Q: What does r2SCAN give for tetragonal NbPt2 (I4/mmm, tetragonal)?
A: The C13 is 174.4 GPa, the C33 is 464.2 GPa, the C44 is 89.48 GPa and the isotropic Poisson ratio (VRH) is 0.363.